With r2SCAN, we obtain for substitutional Mg on the Ga site in beta-gallium(III) oxide (4i lattice site, nearest-neighbour shell of 6 O atoms, mean separation 2.00 Å) a Bader charge of the Mg atom (defect charge +1) of 1.76 e.
With r²SCAN+rVV10, we obtain for Mg on Bi's site in rhombohedral Bi2Se3 (R-3m) a Bader charge of the Mg atom (defect charge -1) of 1.67 e.